Simulation summary

## SnS [P4/m]
r2SCAN+rVV10 results
in-plane (ab) hole effective mass: 2.5 m0
hole eff. mass (c direction): 1.6 m0
experimental value: SnS (orthorhombic, Pnma): hole mass = 0.2 m_e (single crystal, in the basal plane, infrared free-carrier reflection), hole mass = 0.95 m_e (density-of-states)

## Hg2SnS2Br2 [P21/c]
r2SCAN+rVV10 results
effective hole mass parallel to b: 1.2 m0
hole effective mass at 15° from the normal to the bc plane: 1.9 m0
valence-band hole effective mass at an angle of 15° to c: 3.7 m0